When GeSi9 (space group I-4) (-2.4% biaxial strain in the (001) plane) is calculated with Tersoff (force field), the volume is 19.8 Å³ per atom. We ran AM05 on NaAgNb2O6 (space group R3) and found that its volume is 12.0 Å³ per atom. We ran MACE-MPA-0 (machine-learned potential) on ordered Zr₀.₂₅Hf₀.₇₅O₂ (space group Pmmm, no. 47) and found that its volume is 12.9 Å³ per atom. We ran DFT (PBE) on Na4AgCl5 (space group Immm) and found that its volume is 22.8 Å³ per atom.